Calculated properties

| Compound | Space group | System | Method | Remark | Result | observed |
|---|---|---|---|---|---|---|
| alpha-Ti | - | spin-paired calculation | r2SCAN meta-GGA | - | ρ 4.59 g/cm3; cohesive energy 4.67 eV atom⁻¹; electronic density of states at the Fermi level N(E_F) 0.811 per eV per atom | Ti (P63/mmc): cohesive energy 4.855 eV per atom; Ti (α, hcp, P63/mmc): density 4.51 g/cm³ (293 K) |
| SrY₃HfN₅ | C2/c | - | r2SCAN meta-GGA | - | atomic volume 14.6 A^3/atom | - |
| CuZr₂N₃ | R3m | - | r2SCAN meta-GGA | - | bulk modulus K 196 GPa | - |
| AgFe4F14 | P21/m | (100) surface | r²SCAN+U | may be polar | specific surface energy 0.96 J m-2 | - |